Calculated properties

With rev-vdW-DF2, we obtain for CH₂CCHCCH* → CH₂CCH* + CHC* on Al-terminated NiAl(100) (remark: not checked against measurements) a reaction energy (each species adsorbed separately) of -0.18 eV.

Calculations on gaseous MoO2(PH2)Cl with ωB97X-D3(BJ) yield a dipole moment of 2.21 D.

Calculations on the transition state of the gas-phase abstraction Ru(cymene)(chd) + CH3 → Ru(cyclo[C(CH(CH3)2)CHCHC(CH2)CHCH])(chd) + CH4 (doublet path; chd: 1,3-cyclohexadiene, cymene: p-cymene) with ωB97X-D3(BJ) yield a magnitude of the imaginary frequency of 1790 cm-1, a total Hirshfeld charge on the first reactant's atoms of 0.00 e and a net spin population on the first reactant's atoms of 0.48.

Calculations on Cu at the Σ9 (221)[1-10] symmetric tilt grain boundary in bcc Mo (substituting for Mo, 3.36 solute atoms per nm²) with PBEsol + Landauer transport (remark: the same calculation in r2SCAN missed its lab check on pure metals' clean boundaries; may not be converged) yield a specific resistance added to the clean boundary's of 0.093 fΩ m², a specific resistance of 0.939 fΩ m², a mean electron reflection probability of 53.7 % and a Landauer conductance per area of 0.5723 ×10¹⁵ S/m².

Calculations on atomic F on Al(CH₃)-precovered (5.9 nm⁻²) Al/Rh-terminated RhAl(110) (1.01 nm² surface supercell) with rev-vdW-DF2 (remark: the surface itself rearranges) yield a net Bader charge on the adsorbate of -0.92 e, a work function change on adsorption of 0.28 eV and a highest harmonic wavenumber of the adsorbate of 508 cm-1.

With PBEsol on HSE06 geometries, we obtain for La on Hf's site in HfO2 in Pca21 (charge 0, spin 1/2, about C1 symmetry) (remark: a lower, rearranged state exists; the electron may be partly the host's own) a net spin on all the Hf atoms of -0.01 electrons, a net spin on all the La atoms of 0.04 electrons and a net spin on all the O atoms of 0.98 electrons.

With r2SCAN+rVV10, we obtain for the etch step (*O)4Si + HCl(g) → (*O)3SiCl + *OH (HCl breaking the Si-O back bond) on bare α-quartz SiO2(0001), closed by siloxane bridges (1.44 nm² cell) a length of the new Si-Cl bond in the product of 2.01 Å and a length of the new O-H bond in the product of 0.97 Å.

Calculations on the Ag interstitial (Agᵢ) in CaF₂ in Fm3̄m with DFT-r2SCAN (remark: this charge state isn't settled) yield a Bader charge of the Ag atom (defect charge +3) of 1.42 e.

With PBE0-D3(BJ) on a saddle from the learned potential OrbMol-v2, we obtain for the gas-phase ligand exchange PtH2(CH3)Cp + AlH3 → PtH3Cp + AlH2(CH3) (remark: not checked against measurements; DFT didn't confirm this saddle) a transition-state electronic energy relative to the separated reactants (singlet path, step 2 of 2) of -33.5 kJ/mol.

With DFT-r2SCAN, we obtain for Fe on Ga's site next to interstitial Li in wurtzite GaN in P63mc (charge 0, Cs symmetry, local vibrational mode: the 6th highest of 6, in a phonon gap) (remark: its lab check passed, but had no case like this) a harmonic wavenumber of 470 cm-1 and a harmonic wavenumber (⁶Li in place of ⁷Li at the defect's Li) of 498 cm-1.

Calculations on a Ta atom (in C8H20N2OTa; bonded to 2 N and O, and to 2 O of the surface) of the adsorbed product of the step O-Ta(NtBu)(NEt2)2* + H2O → O-Ta(NtBu)(NEt2)(OH)* + HNEt2 (earlier: Ta(NtBu)(NEt2)3 binds at O-H and loses NEt2 as HNEt2) on hydroxylated hexagonal La2O3(0001), with 10.0 OH per nm² (coverage 0.83 per nm²) with r2SCAN ΔSCF on r2SCAN+rVV10 geometries (remark: not checked against measurements; one of several forms of this termination; the surface is metastable, as it has a lower form; the product may have lower forms; less sure for a transition metal in a compound) yield an initial-state part of the Ta 4f7/2 shift (relative to Ta bonded to 4 N in gaseous Ta(NtBu)(NEt2)3) of -0.11 eV.

Calculations on La migration by the vacancy mechanism in OsAl in Pm-3m (on Al's site, paired with a vacancy of Al, rich limits set by the pure elements or spontaneous vacancies, ignoring other compounds) with optB86b-vdW on r2SCAN geometries (remark: the same calculation in r2SCAN missed its lab check; an upper bound; diffusion in real samples may be far faster) yield an activation energy of diffusion with equilibrium vacancies (Os-rich) of 5.42 eV and an activation energy of diffusion with equilibrium vacancies (Al-rich) of 6.16 eV.